compound  theory  result
interstitial tungsten atom inside an isolated WSe₂ monolayer (2H polytype) with both in-plane lattice constants expanded by 4%  HSE06  ground-state charge for electron chemical potential at midgap 0.00 e; most positive thermodynamically stable charge 1 e; lower limit of the stable charge-state range 0.00 e
W on Mo's site beside O on S's site in free-standing monolayer 2H-MoS2  dielectric-dependent range-separated hybrid r2SCAN  ground-state charge for electron chemical potential at midgap 0.00 e; only thermodynamically stable charge state 0.00 e